Computed values

Task: estimate the MACE-MPA-0 (machine-learned potential) result for Mo1 N2 Ti1 (P-3m1).
Answer: formation energy -0.96 eV/atom

Task: estimate the DFT (PBEsol) result for SrLa2Hf3O9 (P-3m1).
Answer: density of states within about 0.4 eV of the Fermi level 0.413 states/eV per atom

Task: estimate the PET-OMAD-S (machine-learned potential) result for C1 N3 Nb2 Ta2 (I4/mmm) (under biaxial strain of +1.5% in the (001) plane).
Answer: volume 10.9 Å³/atom

Q: What does DFT (PBEsol) give for tetrataenite (NiFe) (under biaxial strain of +3% in the (110) plane) (remark: doubtful)?
A: The energy relative to the unstrained cell is 12.05 meV/atom.

Q: What does DFT (PBEsol) give for Al2 Ga2 N1 Sb3 (P-4m2)?
A: The formation energy is 0.11 eV/atom.

Task: estimate the DFT (PBE) result for Mo1 Pb2 (P6222).
Answer: shear modulus (Hill average) 38.38 GPa, Young's modulus (Hill average) 100.7 GPa, elastic constant C11 123.9 GPa, elastic constant C12 57.36 GPa, elastic constant C13 67.39 GPa and elastic constant C33 185.4 GPa

Q: What does SevenNet-l3i5 (machine-learned potential) give for sodium metaborate (NaBO2) (P21/c) (remark: without LO-TO splitting)?
A: The highest zone-center phonon is 1408 cm-1.

Q: What does DFT (PBE) give for C1 Mg6 N1 Zn2 (P4/mmm) (under biaxial strain of +0.8% in the (100) plane)?
A: The volume is 16.7 Å³/atom.